{"formula": "θ-Al2O3", "sg": "C2/m", "case": "Ga on Al's site next to Hf on Al's site, charge 0, spin 1/2, on the Al site with 4 O at a mean 1.77 Å and the Al site with 6 O at a mean 1.93 Å, about C1 symmetry, nucleus: O with 1 Al at 1.79 Å, 1 Ga at 1.87 Å and 1 Hf at 2.02 Å, 2.02 Å from the atom with the most spin", "xc": "HSE", "remark": "this charge is never the stable one", "principal ¹⁷O hyperfine value (smallest in size) [MHz]": -56.7, "principal ¹⁷O hyperfine value (middle in size) [MHz]": -57.7, "principal ¹⁷O hyperfine value (largest in size) [MHz]": -101, "core-polarization part of the isotropic ¹⁷O hyperfine coupling [MHz]": 9.97}
{"formula": "monoclinic HfO2", "sg": "P21/c", "case": "Nb on Hf's site next to interstitial O, charge -2, spin 1/2, about C1 symmetry, nucleus: O with 2 Hf at 2.02 to 2.10 Å and 1 Nb at 2.05 Å, 2.05 Å from the atom with the most spin", "xc": "HSE", "principal ¹⁷O hyperfine value (smallest in size) [MHz]": -6.16, "principal ¹⁷O hyperfine value (middle in size) [MHz]": 7.27, "principal ¹⁷O hyperfine value (largest in size) [MHz]": 7.58, "core-polarization part of the isotropic ¹⁷O hyperfine coupling [MHz]": 2.03}